A substitutional germanium impurity at the silicon site (next to 1 Mo, 6 Si, 4 Ti and 1 W) in Ti₂WMoSi₄ (Pmm2) (under +1.5% of biaxial strain in the (001) plane (on the ordered crystal's own axes), 6.25% Ge) was studied in r2SCAN, where its density of states N(E) averaged over approximately EF ± 0.4 eV equals 0.401 states/eV per atom.
AlCu (P6₃/mmc) was studied in PBEsol, where its density of states N(E) averaged over approximately EF ± 0.4 eV equals 0.243 states/eV per atom.
Within PBEsol, face-centered cubic Zn is found to have a density of states N(E) averaged over approximately EF ± 0.4 eV of 0.313 states/eV per atom.
A neutral Te vacancy (next to 3 Ta) in TaWTe4 (P-6m2) (24-atom cell) was studied in rev-vdW-DF2 (remark: doubtful), where its density of states N(E) averaged over approximately EF ± 0.4 eV equals 0.385 states/eV per atom.
Ta (Im-3m) was studied in rev-vdW-DF2, where its density of states N(E) averaged over approximately EF ± 0.4 eV equals 1.284 states/eV per atom, its isotropic shear modulus μ (Hill approximation) equals 65.59 GPa, its Young's modulus (Voigt–Reuss–Hill average) equals 177.2 GPa, its elastic stiffness c11 equals 272.5 GPa, its elastic stiffness c12 equals 160.1 GPa and its elastic stiffness c44 equals 72.73 GPa. Measurements on it find a shear modulus of 69.2 GPa (bcc, polycrystal, 298 K), a Young's modulus of 190 GPa, a C11 of 260.23 GPa (cubic, single crystal, 298 K), a C12 of 161 GPa (bcc) and a C44 of 82.5 GPa (single crystal, 293 K, adiabatic).
Within PBEsol, neutral nitrogen in an interstitial position in Pt (27-atom cell) is found to have a density of states N(E) averaged over approximately EF ± 0.4 eV of 1.231 states/eV per atom.
Within r2SCAN, a substitutional carbon impurity at the selenium site in PdTeSe (P3m1) (1 in 9) is found to have a density of states N(E) averaged over approximately EF ± 0.4 eV of 0.426 states/eV per atom.
Within r2SCAN, MnFeNi₆ (Fm3̄m) is found to have a density of states N(E) averaged over approximately EF ± 0.4 eV of 0.524 states/eV per atom, a spin polarization near EF of -41.29 % and a maximum atom-resolved spin moment of 3.518 μ_B.
PdNiSi (P31m) was studied in PBE, where its density of states N(E) averaged over approximately EF ± 0.4 eV equals 0.260 states/eV per atom.
HfTe₂ (P3̄m1) (under +1.2% of biaxial strain in the (0001) plane) was studied in LDA, where its density of states N(E) averaged over approximately EF ± 0.4 eV equals 0.283 states/eV per atom.
Within vdW-DF-cx, Sn₂Si₅ (R3m) is found to have a density of states N(E) averaged over approximately EF ± 0.4 eV of 0.065 states/eV per atom.
As substituting for Si (next to 2 Nb, 6 Si and 4 Ta) in NbTaSi2 (Pmm2) (25% As) was studied in vdW-DF, where its density of states N(E) averaged over approximately EF ± 0.4 eV equals 0.610 states/eV per atom.
Neutral antisite sulfur on the molybdenum sublattice (site 1 of 2) in WMo₂ReS₈ (Pmm2) (24-atom cell) was studied in r²SCAN+D3(BJ) (remark: doubtful: the average over energy may be far from the value at the Fermi level itself, and can even change the other way), where its density of states N(E) averaged over approximately EF ± 0.4 eV equals 0.134 states/eV per atom.
The neutral hafnium vacancy in rock-salt HfC (32-atom cell) was studied in LDA, where its density of states N(E) averaged over approximately EF ± 0.4 eV equals 0.249 states/eV per atom.
Within PBEsol, a substitutional boron impurity at the carbon site in SiC (I4/mmm) (under +2% of biaxial strain in the (001) plane, 1 in 16) is found to have a density of states N(E) averaged over approximately EF ± 0.4 eV of 0.174 states/eV per atom.
Within PBE, the neutral iodine vacancy in La₂Ir₂I (P6₃/mmc) (30-atom cell) is found to have a density of states N(E) averaged over approximately EF ± 0.4 eV of 0.719 states/eV per atom.
Neutral antisite silicon on the germanium sublattice in Si₂GeC (P4̄m2) (32-atom cell) was studied in PBEsol, where its density of states N(E) averaged over approximately EF ± 0.4 eV equals 0.199 states/eV per atom.
Within SCAN, Hf₂NbTi₂C₅ (Imm2) is found to have a density of states N(E) averaged over approximately EF ± 0.4 eV of 0.196 states/eV per atom.
B2 AlPd (Pm3̄m) was studied in AM05, where its density of states N(E) averaged over approximately EF ± 0.4 eV equals 0.311 states/eV per atom.
Hf₃Zr₂N₅ (C2/m) was studied in PBEsol (remark: doubtful: it relaxed to a cell whose proportions differ from the given one's by over 8%), where its density of states N(E) averaged over approximately EF ± 0.4 eV equals 0.302 states/eV per atom.
Within vdW-DF-cx, a substitutional chlorine impurity at the sulfur site (next to 3 Mo) in TaMoS₂Se₂ (P3m1) (under -1.5% of biaxial strain in the (0001) plane, 25% Cl) (remark: doubtful: the average over energy may be far from the value at the Fermi level itself, and can even change the other way) is found to have a density of states N(E) averaged over approximately EF ± 0.4 eV of 0.546 states/eV per atom.
Within PBEsol, a neutral In vacancy in AgInTe2 (R3m) (28-atom cell) is found to have a density of states N(E) averaged over approximately EF ± 0.4 eV of 0.355 states/eV per atom.
Within LDA, WTe₂ (Pmn2₁) is found to have a density of states N(E) averaged over approximately EF ± 0.4 eV of 0.269 states/eV per atom.
Within PBE, Pb substituting for Au in AuSbTe2 (R3m) (1 in 7) is found to have a density of states N(E) averaged over approximately EF ± 0.4 eV of 0.554 states/eV per atom.